Task: estimate the HSE03 result for the CsCl-type ScCo (110) surface (13.0 Å film).
Answer: largest local spin magnetic moment μ_spin 1.732 μ_B